* IrV11 (C2/m, #12), neutral vanadium-site vacancy (site 4 of 5), 24-atom cell: HSE06 electronic density of states near the Fermi level (within about 0.4 eV) 0.924 states/eV per atom
* NbBaAs (P4/nmm, #129), neutral barium-site vacancy, 24-atom cell: r2SCAN electronic density of states near the Fermi level (within about 0.4 eV) 0.445 states/eV per atom
* CuIr4Ca2Ge3 (C222, #21): r2SCAN electronic density of states near the Fermi level (within about 0.4 eV) 0.362 states/eV per atom
* Rh2CrSe4 (P-1, #2): MS-B86bl electronic density of states near the Fermi level (within about 0.4 eV) 0.353 states/eV per atom, largest local spin magnetic moment μ_spin 3.324 Bohr magnetons
* Nb2W2S7Te (P3m1): rVV10 electronic density of states near the Fermi level (within about 0.4 eV) 0.454 states/eV per atom, VRH shear modulus G 16.41 GPa, Young's modulus (Voigt–Reuss–Hill average) 44.06 GPa, elastic stiffness constant C11 112.8 GPa, elastic stiffness constant C12 49.78 GPa, elastic stiffness constant C13 18.08 GPa
* Y3Se2 (R-3m, #166), neutral yttrium-site vacancy (3-fold site), 35-atom cell: LDA electronic density of states near the Fermi level (within about 0.4 eV) 0.779 states/eV per atom
* Li2IrBr2Cl4 (P-1): r²SCAN+D3(BJ) electronic density of states near the Fermi level (within about 0.4 eV) 0.641 states/eV per atom, ΔE_mix vs. R-3 Li2IrCl6 and R-3 Li2IrBr6 2.495 meV/atom
* V2NbS6 (P-31m, #162): r²SCAN+D3(BJ) electronic density of states near the Fermi level (within about 0.4 eV) 0.515 states/eV per atom, spin polarization near the Fermi level 71.30 %, largest local spin magnetic moment μ_spin 1.353 Bohr magnetons
* Al5Rh2 (P63/mmc, #194), cadmium atom occupying an aluminum lattice site (next to 6 Al and 6 Rh), 1 in 20: SCAN electronic density of states near the Fermi level (within about 0.4 eV) 0.241 states/eV per atom
* Pt2B (P63/mmc, #194), tantalum atom occupying a platinum lattice site, 1 in 16: LDA electronic density of states near the Fermi level (within about 0.4 eV) 0.505 states/eV per atom
* YMg15 (P-6m2, #187), cadmium atom occupying a magnesium lattice site (site 1 of 5), 1 in 45: PBEsol electronic density of states near the Fermi level (within about 0.4 eV) 0.478 states/eV per atom
* BaCaIr2N2 (P-4m2), neutral N interstitial, 24-atom cell: LDA (remark: doubtful) electronic density of states near the Fermi level (within about 0.4 eV) 0.357 states/eV per atom
* CoCu2Ca2O2S2 (I4/mmm, #139): PBEsol electronic density of states near the Fermi level (within about 0.4 eV) 0.392 states/eV per atom, spin polarization near the Fermi level -73.60 %
* HfTa5N6 (P-3m1): PBEsol electronic density of states near the Fermi level (within about 0.4 eV) 0.304 states/eV per atom
* Y2Ir4CuP3 (P-4m2), neutral Cu vacancy, 40-atom cell: HISS electronic density of states near the Fermi level (within about 0.4 eV) 0.210 states/eV per atom
* Nb5Te4 (I4/m, #87), nickel atom occupying a niobium lattice site (7-fold site), 1 in 15: HSE06 electronic density of states near the Fermi level (within about 0.4 eV) 0.381 states/eV per atom